First-principles data

Pb2SnTiO6 (P4mm) | DFT-PBEsol (remark: without LO-TO splitting) | highest-frequency Γ mode without LO–TO splitting 750 1/cm
cubic Li3Bi (Fm-3m) | DFT-r2SCAN (remark: without LO-TO splitting) | highest-frequency Γ mode without LO–TO splitting 314 1/cm
NbS2, freestanding sheet | PET-OMat-S (machine-learned potential) (remark: without LO-TO splitting) | highest-frequency Γ mode without LO–TO splitting 374 1/cm
BO2N, freestanding sheet | rev-vdW-DF2 (remark: without LO-TO splitting) | highest-frequency Γ mode without LO–TO splitting 1282 1/cm
YGa2AlO6 (Cm) | DFT-PBEsol (remark: without LO-TO splitting) | highest-frequency Γ mode without LO–TO splitting 721 1/cm
NiCl2, freestanding sheet | PET-OMat-S (machine-learned potential) (remark: without LO-TO splitting) | highest-frequency Γ mode without LO–TO splitting 263 1/cm
TaZn2 (Fd-3m), in the unit cell of MgZn2 | DFT-PBEsol (remark: without LO-TO splitting) | highest-frequency Γ mode without LO–TO splitting 287 1/cm
HfTaNbC3 (I4mm) | SevenNet-l3i5 (machine-learned potential) (remark: without LO-TO splitting) | highest-frequency Γ mode without LO–TO splitting 654 1/cm